First-principles data

| Compound | Symmetry | Case | Theory | Result | experimental value |
|---|---|---|---|---|---|
| trigonal CaSr2O3 | P-3m1, #164 | (0001) plane strained biaxially by +2.4%, remaining dimensions unchanged | rigid-ion Morse (force field) | lowest optical phonon at the zone centre (negative if imaginary) 100.9 cm⁻¹ | - |
| trigonal SnSi3 | P3m1, #156 | - | PET-OMat-S (machine-learned potential) | lowest optical phonon at the zone centre (negative if imaginary) 73.93 cm⁻¹ | - |
| orthorhombic CuBe3O4 | Amm2, #38 | - | SevenNet-0 (machine-learned potential) | lowest optical phonon at the zone centre (negative if imaginary) 84.49 cm⁻¹ | - |
| C40 CrSi2 | P6222, #180 | - | optB88-vdW | lowest optical phonon at the zone centre (negative if imaginary) 208.3 cm⁻¹ | - |
| LiAlO2 | P41212 | +1.6% biaxial strain in the (001) plane, other dimensions held | DFT (PBEsol) | lowest optical phonon at the zone centre (negative if imaginary) 123.7 cm⁻¹; mean electronic relative permittivity 2.769; long-wavelength refractive index (mean over directions) 1.664; birefringence (extraordinary less ordinary index) -0.022 | unstrained LiAlO2 (γ, P41212): refractive index 1.6197 (single crystal, at 633 nm, in the basal plane) |
| hexagonal ZnTe | P63mc, #186 | - | DFT (PBEsol) | lowest optical phonon at the zone centre (negative if imaginary) 44.36 cm⁻¹ | - |
| tetragonal Ni3Pt3FePd | P-4m2, #115 | - | PET-OMat-S (machine-learned potential) | lowest optical phonon at the zone centre (negative if imaginary) 87.61 cm⁻¹ | - |
| NiCuAl4 | P4/mmm | - | DFT (PBE) | lowest optical phonon at the zone centre (negative if imaginary) 98.67 cm⁻¹ | - |
| marcasite FeS2 | Pnnm, #58 | [001] axis strained uniaxially by +1.6% | PET-MAD-S 1.6+D3(BJ) (machine-learned potential) | lowest optical phonon at the zone centre (negative if imaginary) 199.8 cm⁻¹ | - |
| SnGeSi2O8 | Pm | - | rigid-ion Morse (force field) | lowest optical phonon at the zone centre (negative if imaginary) -99.95 cm⁻¹ | - |
| rutile SnO2 | P42/mnm | -2% uniaxial strain along [001] | SevenNet-l3i5+D3(BJ) (machine-learned potential) | lowest optical phonon at the zone centre (negative if imaginary) 94.77 cm⁻¹ | - |
| K2TaBiO6 | P4/mmm | - | PET-MAD-S 1.6 (machine-learned potential) | lowest optical phonon at the zone centre (negative if imaginary) -155.3 cm⁻¹ | - |